DFT results

With r²SCAN+rVV10, we obtain for the band of the Ge-Si stretch of SiH bonded to two Cl and Ge (one mode per cell) at the reacting site after the step SiH2Cl2(g) → SiHCl2* + H* (at two bonded surface atoms (bare Ge and bare Ge)) on Si(110) covered with hydrogen except at the reacting site (1.3 nm² supercell) (remark: the product may have lower forms) an avg. bond length (stretching bonds) of 2.399 Å, a longitudinal Cartesian force constant between the bonded atoms of 7.9 eV/Å² and a fraction of the band's vibrational character from the assigned motion of 67 %.
Calculations on the band of the Si-O stretch of O bonded to Hf and Si (mixed with the Hf-O stretch of O bonded to Hf and Si; one mode per cell) at the reacting site after the step O-HfI3* + H2S → O-HfI2(SH)* + HI (earlier: HfI4 binds at O-H and loses I as HI) on α-cristobalite SiO2(101) with 4.9 single silanols per nm² (1.6 nm² cell) with GGA-PBEsol (remark: the product may have lower forms) yield an avg. bond length (stretching bonds) of 1.628 Å.
Calculations on the band of the antisymmetric N-H stretch of weakly hydrogen-bonded NH2 bonded to Si (one mode per cell) at the reacting site before the step N-H* + B2H6 → N-B2H5* + H2 on β-Si3N4(0001) with 6.0 NH2/nm² and 6.0 NH/nm² (1.5 nm² supercell) with r²SCAN+rVV10 yield an avg. bond length (stretching bonds) of 1.011 Å, a longitudinal Cartesian force constant between the bonded atoms of 41.9 eV/Å² and a dHB(H···N) of 2.24 Å.
Calculations on the band of the Ge-H stretch of GeH bonded to three Ge (one mode per cell) at the reacting site after the step PH3(g) → PH2* + H* (at the two atoms of one dimer (bare Ge and bare Ge)) on clean Ge(001)-2×1 (2.6 nm² cell) with r²SCAN+rVV10 (remark: the product may have lower forms) yield an avg. bond length (stretching bonds) of 1.542 Å and a longitudinal Cartesian force constant between the bonded atoms of 15.0 eV/Å².
With r²SCAN+rVV10, we obtain for the band of the O-H stretch of OH bonded to two Hf (the lower in wavenumber of 2 such; one mode per cell) at the reacting site before the step O-H* + O-HfCl3* → (O)2HfCl2* + HCl (earlier: HfCl4 binds at O-H and loses Cl as HCl) on amorphous HfO2 with 6.7 OH/nm² (1.2 nm² supercell) (remark: one small patch, and a learned potential made the glass) an avg. bond length (stretching bonds) of 0.965 Å and a longitudinal Cartesian force constant between the bonded atoms of 47.8 eV/Å².
With GGA-PBEsol, we obtain for the band of the antisymmetric Ga-N stretch of NH bonded to three Ga (11 modes per cell) on GaN(10-10), with one F on each top Ga and one H on each top N (1.0 nm² supercell) an avg. bond length (stretching bonds) of 1.942 Å.
Calculations on the band of the symmetric C-H stretch of CH2 bonded to C and Zn (one mode per cell) at the reacting site after the step O-SiMe3* + ZnEt2 → O-ZnEt* + SiMe3Et (earlier: SiMe3(NMe2) binds at O-H and loses NMe2 as HNMe2) on α-Al2O3(0001) (hydroxylated, bridging OH: 15.3 nm⁻²) (1.4 nm² supercell) with GGA-PBEsol (remark: another conformer than in r2SCAN+rVV10; the product may have lower forms) yield an avg. bond length (stretching bonds) of 1.106 Å.
With r²SCAN+rVV10, we obtain for the band of the symmetric Ru-Ti stretch of Ti bonded to two Cl and four Ru (mixed with the symmetric Ti-Cl stretch of Cl bonded to Ru and Ti; one mode per cell) at the reacting site before the step TiCl2* → TiCl* + Cl* (earlier: TiCl4 dissociates at its bond to Cl, then the fragment gives Cl to the face) on uncovered (0001) face of ruthenium (1.0 nm² supercell) an avg. bond length (stretching bonds) of 2.438 Å, a longitudinal Cartesian force constant between the bonded atoms of 4.4 eV/Å² and a fraction of the band's vibrational character from the assigned motion of 35 %.
With GGA-PBEsol, we obtain for the band of the symmetric Mo-F stretch of F bonded to three Mo (one mode per cell) at the reacting site after the step WF6 → WF5* + F* on uncovered (110) face of molybdenum (1.1 nm² supercell) (remark: the product may have lower forms) an avg. bond length (stretching bonds) of 2.173 Å.
With rev-vdW-DF2, we obtain for the band of the Si-O stretch of OH bonded to Si (mixed with the bend of OH bonded to Si; motion of the slab's own bonds; 2 modes per cell) at the reacting site after the step O-H* + SiMe3(NMe2) → O-SiMe3* + HNMe2 on Si0.5Ge0.5(100) decorated with OH on each dimer's Si atom and H on its Ge atom, zigzag along the row (1.2 nm² supercell) (remark: one random arrangement of the alloy; the product may have lower forms) an avg. bond length (stretching bonds) of 1.675 Å.
Calculations on the band of the S-H stretch of hydrogen-bonded SH2 bonded to Zn (the lower in wavenumber of 2 such; one mode per cell) at the reacting site after the step S-H* + MoO2Cl2 → S-MoO2Cl* + HCl on zincblende ZnS(110) surface with one H2S adsorbed per surface Zn atom and 1/3 of the molecules dissociated to SH + H (1.2 nm² supercell) with rev-vdW-DF2 (remark: the product may have lower forms) yield an avg. bond length (stretching bonds) of 1.389 Å.